Computed values

When gaseous WHF2⁻ (triplet, anion of: difluorohydridotungsten) is calculated with ωB97X-D3(BJ) (remark: a ground state's spin is unsure), the d(W–H) is 1.715 Å, the distance from the W centre to the nearest ligand F atom is 1.918 Å, the longest W–F distance from the central atom to a ligand is 1.948 Å, the θ_F-W-F is 158 °, the smallest F–W–H bond angle is 82 ° and the largest ∠F–W–H is 120 °.